DFT results

When 4H-ZnSe is calculated with DFT-PBEsol, the density is 5.363 g/cm³, the mean distance to the nearest neighbour is 2.438 Å, the lattice constant a is 3.980 Å, the lattice constant c is 13.03 Å and the mean distance from Se to its 4 nearest neighbours is 2.439 Å. Experimentally, ZnSe (F-43m) has a density of 5.27 g/cm³ (Irtran 4). We ran rev-vdW-DF2 on Sn2Ge2SeSTe2 in Pm ((1,1) superlattice) and found that its density is 5.630 g/cm³, its mean distance to the nearest neighbour is 2.682 Å, its lattice constant a is 4.774 Å, its lattice constant b is 4.092 Å, its lattice constant c is 11.31 Å and its β of the conventional cell is 90.22 °.